[r2SCAN+U] LiMn₃CrO₈ (space group R3m, no. 160): ab-plane hole mass = 3.6 m_0, hole effective mass along c = 2.5 m_0
[r2SCAN meta-GGA] CaAc₂RhO₆ (space group P2₁/c, no. 14): effective hole mass parallel to b = 3.8 m_0, hole effective mass along a direction 10° from [101̄] = 4.8 m_0, hole effective mass along a direction 25° from [101] = 16 m_0
[r2SCAN meta-GGA] scheelite-type KOsO₄: ab-plane hole mass = 14 m_0
[r2SCAN+rVV10] ordered Sr₃Sb₀.₅P₁.₅ (space group P2₁/m, no. 11): effective hole mass parallel to b = 0.19 m_0, hole effective mass along a direction 7° from [101] = 18 m_0
[r2SCAN meta-GGA] Cs₂Pa₃PuO₁₂ (space group R3̄m, no. 166): ab-plane hole mass = 2.4 m_0, hole effective mass along c = 4.8 m_0
[r2SCAN meta-GGA] NaZnAlF6 (space group P-31c): ab-plane hole mass = 14 m_0
[r2SCAN+U] Rb3Tl3CoF8 (space group R-3m): ab-plane hole mass = 23 m_0, hole effective mass along c = 9.9 m_0
[r2SCAN+rVV10] C3H7ClN8 (space group P-1): hole effective mass at 14° from the normal to the ab plane = 18 m_0, hole eff. mass (7° from a) = 46 m_0
[r2SCAN+rVV10] Er₄O₃Br₄ (space group Pmm2, no. 25): effective hole mass parallel to b = 3.1 m_0, hole mass along the a-axis = 3.3 m_0, hole effective mass along c = 15 m_0
[r2SCAN+rVV10] InPS₄ (space group C222₁, no. 20): effective hole mass parallel to b = 0.93 m_0, hole effective mass along c = 1.2 m_0, hole mass along the a-axis = 1.3 m_0
[r2SCAN+rVV10] KTl₂InBr₆ (space group R3̄, no. 148): ab-plane hole mass = 1.7 m_0, hole effective mass along c = 6.7 m_0
[r2SCAN meta-GGA] Ba₅B₄TeO₁₄ (space group P4/mnc, no. 128): ab-plane hole mass = 14 m_0, hole effective mass along c = 2.3 m_0
[r2SCAN+rVV10] Rb₃Cu₃P₂ (space group R3̄m, no. 166): ab-plane hole mass = 1.8 m_0, hole effective mass along c = 0.94 m_0
[r2SCAN+rVV10] K₂SnSeS (space group P2₁/m, no. 11): m* of holes at 18° from the normal to (100) = 1.1 m_0, effective mass of holes at 18° to the c-axis = 1.6 m_0, effective hole mass parallel to b = 3.7 m_0
[r2SCAN+rVV10] P₂NHF₄ (space group P2₁/c, no. 14): m* of holes at 12° from the normal to (100) = 2.3 m_0, effective hole mass parallel to b = 9.0 m_0, effective mass of holes at 12° to the c-axis = 15 m_0
[r2SCAN+rVV10] C₂₀H₃₂Ag₂N₆O₆P₂ (space group P1̄, no. 2): hole eff. mass (6° from a) = 0.89 m_0, hole effective mass along a direction 14° from [111] = 9.5 m_0, hole effective mass along a direction 12° from [011̄] = 41 m_0
[r2SCAN+U] MnH₂CPO₆ (space group C2/m, no. 12): hole mass along the a-axis = 13 m_0
[r2SCAN+rVV10] Y₂SiI₂ (space group P3̄m1, no. 164): ab-plane hole mass = 0.65 m_0, hole effective mass along c = 10 m_0
[r2SCAN meta-GGA] LiBa₂Al(CN₂)₄ (space group P2₁2₁2₁, no. 19): hole mass along the a-axis = 2.1 m_0, effective hole mass parallel to b = 2.8 m_0, hole effective mass along c = 25 m_0
[r2SCAN+U] RaSrCo₂O₆ (space group Amm2, no. 38): effective hole mass parallel to b = 0.93 m_0, hole mass along the a-axis = 3.8 m_0, hole effective mass along c = 6.5 m_0
[r2SCAN+U] LiGaUBr₆ (space group P3̄1c, no. 163): ab-plane hole mass = 1.1 m_0, hole effective mass along c = 0.86 m_0
[r2SCAN+rVV10] Cu(BF₄)₂ (space group C2/m, no. 12): hole effective mass along c = 13 m_0
[r2SCAN meta-GGA] ordered Na₀.₅Li₀.₅H (space group R3̄m, no. 166): ab-plane hole mass = 1.2 m_0, hole effective mass along c = 1.2 m_0
[r2SCAN meta-GGA] SrAg2SnS4 (space group I222): effective hole mass parallel to b = 0.34 m_0, hole mass along the a-axis = 0.37 m_0, hole effective mass along c = 1.0 m_0